DFT results

When tetragonal In2S2Se (I41md, tetragonal) is calculated with PBEsol, the c33 is 33.05 GPa, the c44 is 11.66 GPa, the Hill-averaged Poisson ratio is 0.250, the polycrystalline longitudinal sound velocity is 2.797 km s⁻¹, the polycrystalline shear wave velocity is 1.615 km s⁻¹ and the elastic-constant Debye temperature TD is 170.9 K.